DFT results

VZn3Ga3 [R-3m], Ni substituting for Zn, 1 in 12 by HSE06 => substitution energy E_sub -0.46 eV